Simulation summary

| Formula | Symmetry | Case | Functional | Remark | Result |
|---|---|---|---|---|---|
| GaAs | F$\bar{4}$3m | lattice As atom given an initial recoil energy, bonded to 4 Ga, 144-atom cell at 0 K, kicked along [-0.2 -1 -0.57], 29° from pointing at a bonded neighbour, on a line that passes 1.2 Å from the Ga atom 2.1 Å ahead, one trajectory after a recoil of 22.6 eV | r²SCAN molecular dynamics | - | E$_{kin}$ of the PKA at 59.73 fs 3.06 eV; E$_{kin}$ of the PKA at 89.58 fs 0.03 eV; E$_{kin}$ of the PKA at 133.91 fs 0.02 eV; E$_{kin}$ of the PKA at 201.41 fs 0.28 eV; E$_{kin}$ of the PKA at 306.41 fs 0.23 eV; E$_{kin}$ of the PKA at 454.83 fs 0.03 eV |
| AlN | P6$_3$mc | lattice N atom given an initial recoil energy, wurtzite structure, bonded to 4 Al, 192-atom cell at 0 K, kicked along [-1 0.57 0.43 0.55], 33° from pointing at a bonded neighbour, on a line that passes 1.0 Å from the Al atom 1.6 Å ahead, one trajectory after a recoil of 20.6 eV | r²SCAN molecular dynamics | - | E$_{kin}$ of the PKA at 26.38 fs 1.17 eV; E$_{kin}$ of the PKA at 39.42 fs 0.61 eV; E$_{kin}$ of the PKA at 60.47 fs 0.47 eV; E$_{kin}$ of the PKA at 88.54 fs 0.13 eV; E$_{kin}$ of the PKA at 130.65 fs 0.57 eV; E$_{kin}$ of the PKA at 197.31 fs 0.32 eV |
| Si3N4 | - | recoiling Si atom, β-Si3N4 structure, bonded to 4 N, 182-atom cell at 0 K, kicked along [0.18 -0.36 0.18 -1], 49° from pointing at a bonded neighbour, on a line that passes 0.8 Å from the Si atom 4.1 Å ahead, one trajectory after a recoil of 67.5 eV | r²SCAN molecular dynamics | - | E$_{kin}$ of the PKA at 3.67 fs 59.40 eV; E$_{kin}$ of the PKA at 5.3 fs 55.56 eV; E$_{kin}$ of the PKA at 7.56 fs 52.85 eV; E$_{kin}$ of the PKA at 11.1 fs 47.16 eV; E$_{kin}$ of the PKA at 16.17 fs 26.20 eV; E$_{kin}$ of the PKA at 24.57 fs 3.43 eV |
| Al$_2$O$_3$ | - | lattice Al atom given an initial recoil energy, corundum structure, bonded to 6 O, 190-atom cell at 0 K, kicked along [0.05 0.95 -1 -0.04], 38° from pointing at a bonded neighbour, on a line that passes 0.8 Å from the O atom 4.3 Å ahead, one trajectory after a recoil of 17.2 eV | r²SCAN molecular dynamics | - | E$_{kin}$ of the PKA at 36.51 fs 0.84 eV; E$_{kin}$ of the PKA at 56.94 fs 0.77 eV; E$_{kin}$ of the PKA at 83.19 fs 0.22 eV; E$_{kin}$ of the PKA at 120.68 fs 0.23 eV; E$_{kin}$ of the PKA at 180.68 fs 0.03 eV |
| SiC | P63mc | recoiling C atom, 4H polytype, on one of the polytype's inequivalent sites, bonded to 4 Si, 192-atom cell at 0 K, kicked about 3° off the line of one of its bonds, towards that neighbour, 3° from pointing at a bonded neighbour, 68° from the c axis, on a line that passes 0.1 Å from the Si atom 1.9 Å ahead, one trajectory after a recoil of 42.8 eV | r²SCAN molecular dynamics | - | E$_{kin}$ of the PKA at 24.45 fs 6.00 eV; E$_{kin}$ of the PKA at 36.17 fs 0.50 eV; E$_{kin}$ of the PKA at 55.23 fs 2.15 eV; E$_{kin}$ of the PKA at 80.17 fs 3.08 eV; E$_{kin}$ of the PKA at 121.24 fs 0.84 eV; E$_{kin}$ of the PKA at 181.43 fs 0.38 eV |
| HfO$_2$ | - | lattice O atom given an initial recoil energy, monoclinic baddeleyite structure, axes a < b < c, β = 99°, bonded to 4 Hf, 192-atom cell at 0 K, kicked along [-1 0.34 0.28], 20° from pointing at a bonded neighbour, on a line that passes 0.7 Å from the Hf atom 2.0 Å ahead, one trajectory after a recoil of 29.7 eV | r²SCAN molecular dynamics | the pseudopotentials are a few % off in the closest collision | E$_{kin}$ of the PKA at 3.01 fs 25.82 eV; E$_{kin}$ of the PKA at 3.65 fs 23.26 eV; E$_{kin}$ of the PKA at 5.89 fs 9.68 eV; E$_{kin}$ of the PKA at 8.82 fs 11.41 eV; E$_{kin}$ of the PKA at 12.27 fs 15.20 eV; E$_{kin}$ of the PKA at 18.48 fs 7.55 eV |
| MgO | Fm-3m | recoiling O atom, bonded to 6 Mg, 184-atom cell at 0 K, kicked about 3° off [100], 3° from pointing at a bonded neighbour, on a line that passes 0.1 Å from the Mg atom 2.1 Å ahead, one trajectory after a recoil of 106 eV | r²SCAN molecular dynamics | - | E$_{kin}$ of the PKA at 27.57 fs 9.28 eV; E$_{kin}$ of the PKA at 42.14 fs 2.86 eV; E$_{kin}$ of the PKA at 62.02 fs 2.08 eV; E$_{kin}$ of the PKA at 93.27 fs 0.20 eV; E$_{kin}$ of the PKA at 138.42 fs 0.15 eV; E$_{kin}$ of the PKA at 209.94 fs 0.99 eV |
| Ge | Fd$\bar{3}$m | lattice Ge atom given an initial recoil energy, bonded to 4 Ge, 144-atom cell at 0 K, kicked about 3° off [111], 3° from pointing at a bonded neighbour, on a line that passes 0.1 Å from the Ge atom 2.5 Å ahead, one trajectory after a recoil of 11.9 eV | r²SCAN molecular dynamics | - | E$_{kin}$ of the PKA at 7.06 fs 10.59 eV; E$_{kin}$ of the PKA at 9.18 fs 9.50 eV; E$_{kin}$ of the PKA at 13.87 fs 5.85 eV; E$_{kin}$ of the PKA at 20.29 fs 1.10 eV; E$_{kin}$ of the PKA at 26.59 fs 0.05 eV; E$_{kin}$ of the PKA at 41.08 fs 0.57 eV |